Crystal	Symmetry	Case	Theory	Energy relative to the unstrained cell [meV/atom]	Mean in-plane stress, positive in tension [GPa]
MnLi$_{2}$O$_{2}$F	Cc	(001) in-plane biaxial strain of -1%	CHGNet 0.3.0 (machine-learned potential)	0.762	-1.292
vacancy-ordered double perovskite PtCs$_{2}$I$_{6}$	-	(001) in-plane biaxial strain of -1.2%	DFT (PBEsol)	0.678	-0.229